{"compound": "Li3AuI4", "space_group": "Amm2", "system": "on the lattice of Li3AgI4", "method": "PBEsol+U", "hole effective mass (harmonic mean over directions) [mₑ]": 0.679}
{"compound": "C14H12Cl6Si2", "space_group": "P-1, no. 2", "system": "P = 1 GPa", "method": "HSE06+D3", "remark": "doubtful", "hole effective mass (harmonic mean over directions) [mₑ]": 4.808}
{"compound": "alpha-quartz SiO2", "system": "+3% shear, axes [0001] and [11-20]", "method": "r2SCAN meta-GGA", "remark": "doubtful", "hole effective mass (harmonic mean over directions) [mₑ]": 4.175}
{"compound": "La3Y2LuO9", "space_group": "P3m1, no. 156", "method": "r2SCAN meta-GGA", "remark": "doubtful", "hole effective mass (harmonic mean over directions) [mₑ]": 4.937}
{"compound": "Pb2CdS3", "space_group": "I4/mmm, no. 139", "method": "r2SCAN meta-GGA", "hole effective mass (harmonic mean over directions) [mₑ]": 0.370}
{"compound": "La2S2HF", "space_group": "P-6m2, no. 187", "method": "r2SCAN meta-GGA", "hole effective mass (harmonic mean over directions) [mₑ]": 1.043, "VRH shear modulus G [GPa]": 50.36, "E_Hill [GPa]": 126.9, "elastic stiffness constant C11 [GPa]": 176.7, "elastic stiffness constant C12 [GPa]": 75.60}
{"compound": "LiBr", "space_group": "P63mc, no. 186", "system": "P = 3 GPa", "method": "GLLB-SC", "hole effective mass (harmonic mean over directions) [mₑ]": 1.049}
{"compound": "Lu2YAlO6", "space_group": "R-3, no. 148", "system": "keeping the La2YAlO6 lattice", "method": "r2SCAN meta-GGA", "remark": "doubtful", "hole effective mass (harmonic mean over directions) [mₑ]": 1.575}
{"compound": "Cs2CuIrI6", "space_group": "Fm-3m, no. 225", "method": "TASK", "hole effective mass (harmonic mean over directions) [mₑ]": 2.194}
{"compound": "Xe", "space_group": "P63/mmc, no. 194", "system": "P = 3 GPa", "method": "rVV10", "hole effective mass (harmonic mean over directions) [mₑ]": 0.887}
{"compound": "C3H9In", "space_group": "P42/n", "system": "at 3 GPa", "method": "r2SCAN+D3(BJ)", "remark": "doubtful", "hole effective mass (harmonic mean over directions) [mₑ]": 1.372}
{"compound": "LiNbO3-type LiTaO3", "system": "+2.25% shear, axes [0001] and [11-20]", "method": "SOGGA", "remark": "doubtful", "hole effective mass (harmonic mean over directions) [mₑ]": 2.110}
{"compound": "Sc2NbVO8", "space_group": "I-4m2, no. 119", "method": "AK13", "hole effective mass (harmonic mean over directions) [mₑ]": 3.728}
{"compound": "wurtzite ZnSe", "system": "uniaxially strained by -2.25% along [1-100], zero transverse strain", "method": "GLLB-SC", "hole effective mass (harmonic mean over directions) [mₑ]": 0.355, "observed": "unstrained ZnSe (zincblende, F-43m): hole mass = 0.6 m_e (300 K)"}
{"compound": "NiZrO3", "space_group": "R-3, no. 148", "method": "r2SCAN meta-GGA", "remark": "doubtful", "hole effective mass (harmonic mean over directions) [mₑ]": 3.893}
{"compound": "alpha-PbO2-type SnO2", "space_group": "Pbcn, no. 60", "system": "-4.5% equibiaxial strain in (100)", "method": "SOGGA", "hole effective mass (harmonic mean over directions) [mₑ]": 1.199, "median energy of optical transitions [eV]": 8.703, "elastic strain energy [meV per atom]": 34.71, "mean in-plane stress σ_∥ (positive = tensile) [GPa]": -10.62}
{"compound": "CaZrWO6", "space_group": "P312, no. 149", "method": "r2SCAN meta-GGA", "remark": "doubtful", "hole effective mass (harmonic mean over directions) [mₑ]": 4.132}
{"compound": "Ta3N5", "space_group": "Cmcm, no. 63", "system": "+4.5% shear, axes [001] and [010]", "method": "DFT-LDA", "hole effective mass (harmonic mean over directions) [mₑ]": 0.556}
{"compound": "Pb2BiTaO6", "space_group": "C2/m, no. 12", "system": "-3% biaxial strain in (100), no Poisson relaxation", "method": "rev-vdW-DF2", "hole effective mass (harmonic mean over directions) [mₑ]": 0.494, "elastic strain energy [meV per atom]": 27.45, "mean in-plane stress σ_∥ (positive = tensile) [GPa]": -10.47}
{"compound": "BiNbO4", "space_group": "Cmc21, no. 36", "system": "-1.5% equibiaxial strain in (001)", "method": "DFT (PBEsol)", "hole effective mass (harmonic mean over directions) [mₑ]": 1.571, "elastic strain energy [meV per atom]": 4.963, "mean in-plane stress σ_∥ (positive = tensile) [GPa]": -3.571}
{"compound": "Ne", "space_group": "Fm-3m, no. 225", "method": "DFT (PBEsol)", "remark": "doubtful", "hole effective mass (harmonic mean over directions) [mₑ]": 5.531}
{"compound": "BAl4P4As", "space_group": "I-4", "method": "PBEsol+D3(BJ)", "hole effective mass (harmonic mean over directions) [mₑ]": 0.322}
{"compound": "Al2S3", "space_group": "Cm, no. 8", "system": "keeping the Ga2S3 lattice", "method": "DFT (PBEsol)", "remark": "doubtful", "hole effective mass (harmonic mean over directions) [mₑ]": 1.089}
{"compound": "RuAgF6", "space_group": "P-31c, no. 163", "system": "P = 10 GPa", "method": "DFT (PBEsol)", "remark": "doubtful: the gap is so narrow that the bands may be inverted", "hole effective mass (harmonic mean over directions) [mₑ]": 3.408}